| compound | symmetry | system | theory | remark | result |
|---|---|---|---|---|---|
| AsGa₃InSb₃ | R3m | (11-20) face, 6.5 Å thin film | HISS | - | theoretical smallest direct gap 1.118 eV |
| Fe₃Mn₂Ni₂ | C2/m | (100) face, 14.8 Å thin film | PBEsol | not the ground state; doubtful | theoretical band gap 0.00 eV |
| GaIn₂N₃ | C222₁ | O_N (next to 1 Ga and 3 In), 1 of 12 replaced | HSE06 | - | theoretical widest gap near the Fermi level 0.713 eV; theoretical gap between filled and empty levels 0.000 eV |
| AsBiSb₆ | R3m | - | PBEsol | doubtful | energy of mixing from BiSb3 and Sb3As in the R-3m structure 9.795 meV/atom |
| CdSn4Se5 | - | (001) film, about 15 Å thick ({100} on the underlying cubic axes), with Te for the outermost Se | HSE06 | - | density of states within about 0.2 eV of the Fermi level 0.238 states/eV per atom |
| CrAs2 | Cmc21 | (110) surface, 8.8 Å film | r2SCAN+rVV10 | - | work function 4.26 eV |
| GaRh₃ | Pm-3m | (111) face, 10.9 Å thin film | r2SCAN | - | mean distance to the nearest neighbour 2.649 Å; distance between the film's outermost nuclei 8.837 Å; shortest distance between two atoms 2.635 Å |
| KNaPtTe₂ | Cmc2₁ | Sb_Te (7-fold site), 1 of 12 replaced | r2SCAN+D3(BJ)-ATM | doubtful: it includes the strain energy of another functional's geometry | substitution energy 1.27 eV |
| Cd₇HgS₄Se₄ | P1 | V_Cd⁰ (site 3 of 7), 32-atom cell, chemical potentials of the pure elements | r2SCAN | - | defect formation energy 4.10 eV |
| double perovskite Sr2AlTaO6 | Fm-3m | Ru substituting for Ta, 1 in 4 | MS0 | - | theoretical widest gap near the Fermi level 2.238 eV; theoretical gap between filled and empty levels 1.524 eV |
| HfN₆TiZr₄ | P4mm | C_N (site 6 of 6), 1 of 24 replaced | r2SCAN | - | substitution energy 1.45 eV |
| Br₄CaLiNa | Cm | - | r2SCAN | - | bulk modulus 16 GPa |